DFT results

Within ωB97M-V//r2SCAN+rVV10, the reaction Ga(OCH3)* + F* + Si(CH3)3(OCH3)(g) → Ga(OCH3)2* + SiF(CH3)3(g) at a top Ga atom (originally bonded to 6 F) on six-coordinated surface site of GaF3(01-12) (surface unit cell of 2.01 nm²) (remark: not checked against measurements; a state may be metastable) is found to have a reaction energy of ligand uptake of -0.60 eV.
Randomly placed Co atoms on Al sites in CoAl in Pm-3m (2.8 per 100 lattice sites, or 6% of the Al sites, begun with parallel moments) was studied in DFT (PBEsol), where its density equals 6.51 g/cm^3 and its ΔV/V_0 vs. the defect-free crystal with equal site count (uncertainty ≥ 0.5 percentage points) equals -0.3 %.
Within DD-PBE0 on HSE06 geometries, N substituting for O neighboring N substituting for O in rutile SnO2 in P42/mnm (charge 0, spin 1, about C2h symmetry, nucleus: O with 3 Sn at 2.04 to 2.08 Å, 2.66 Å from the atom with the most spin, mean of 2 alike) is found to have a ¹⁷O A_iso of 2.81 MHz, an anisotropic part b of the ¹⁷O hyperfine interaction (A∥ = a_iso + 2b) of -0.59 MHz, an e²qQ/h for ¹⁷O of 6.24 MHz and a Voronoi spin population of the atom of 0.000 electrons.
A Co atom (in C11H10Co2O5; bonded to 5 C and Co) of the adsorbed product of the step CCTBA → CO* + C11H10Co2O5* (CCTBA dissociates at its Co-C bond) on pristine TiN (100) facet (surface coverage 0.86 nm⁻²) was studied in r2SCAN ΔSCF on r2SCAN+rVV10 geometries (remark: not checked against measurements; the product may have lower forms; less sure for a transition metal in a compound), where its initial-state part of the Co 2p3/2 shift (relative to Co bonded to 5 C and Co in gaseous CCTBA, after adding the adsorbate-free surface's work function) equals -2.28 eV.
a single Al atom adsorbed on the Ta(110) surface at a biaxial tensile strain of 3% was studied in DFT (PBEsol) (remark: not checked against measurements), where its lowest-barrier direction's hop activation energy equals 0.496 eV.
F on O's site next to Y on Hf's site in monoclinic HfO2 in P21/c (charge -1, spin 1/2, on the O site with 3 Hf at a mean 2.08 Å, about C1 symmetry, nucleus: Hf with 7 O at 2.07 to 2.25 Å, 3.19 Å from the atom with the most spin) was studied in DD-PBE0 on HSE06 geometries, where its Voronoi spin population of the atom equals 0.166 electrons.
Within HSE06 hybrid DFT, P substituting for N neighboring F in an interstitial position in wurtzite GaN in P63mc (overall spin moment 0 μB when the defect charge is +1, 1 μB when it is 0) (remark: one charge is never the lowest (negative U); one vibration describes it poorly; such barriers missed their lab check, and real ones can be far lower) is found to have a classical e⁻ capture barrier (CCD curve crossing, q_initial = +1) of 0.11 eV and a classical hole-capture energy barrier from the crossing of the configuration-coordinate curves, initial charge 0 of 0.02 eV.
Ni_2 cluster on the clean TaC(100) surface (lowest-energy flat-lying configuration) was studied in r2SCAN+rVV10, where its d_min(Ni-Ni) in the cluster equals 2.32 Å, its d_min to surface C equals 1.79 Å, its net Bader charge of the cluster equals -0.32 e, its net spin magnetisation of the cluster by Hirshfeld partitioning equals 0.0 μ_B and its cluster–substrate binding energy excluding the relaxation of the detached cluster (positive = bound) equals 5.96 eV.
Within r2SCAN meta-GGA, C substituting for Si neighboring Ti substituting for Si in beta-Si3N4 (spin-polarized, total moment 1 μB at charge state -1 and 0 μB at charge state -2, not the lowest-energy structure but a metastable one at charge state -1) (remark: the spin is unsure; this method missed its lab check) is found to have a charge-state transition level (1-/2-) referenced to the VBM of 2.80 eV and a charge-state transition level (1-/2-) under the CBM of 2.18 eV.
Within r2SCAN meta-GGA, Ti substituting for Si at the (111) twin boundary in MnP-type NiSi (one solute atom per 1.14 nm²) (remark: not checked against measurements; the cut leaves faces that lie above the crystal's plain ones) is found to have a solute-induced change in the work of separation per solute atom in the Rice-Wang model, solute staying where cleavage leaves it (negative = embrittling) of -0.27 eV, a W_sep(segregated) − W_sep(clean), as-cleaved solute position of -0.04 J/m² and an E_seg^FS (substitutional in bulk NiSi → as-cleaved surface site, negative = bound) of -0.70 eV.
Within DFT (PBEsol), the band of the bend of OH bonded to Si (mixed with the Si-O stretch of OH bonded to Si; the higher in wavenumber of 2 such; one mode per cell) at the reacting site before the step O-HfCl3* + iPrOH → O-HfCl2(OiPr)* + HCl (earlier: HfCl4 binds at O-H and loses Cl as HCl) on α-cristobalite SiO2(101) with 4.9 single silanols per nm² (1.6 nm² cell) (remark: not checked against measurements; rough, from few k-points) is found to have an IR intensity per cell summed over both in-plane directions of 200 km/mol.
Within optB88-vdW//rev-vdW-DF2, Ru(CH3CH(CH2)CH3)Cl(CO)3* on Al–Ru-terminated RuAl(110) (remark: the same calculation in rev-vdW-DF2 missed its lab check; a ligand is bound by another atom than usual) is found to have a formation energy E_f with respect to solid ruthenium and gaseous CH4, H2O, HCl and H2 of 3.78 eV.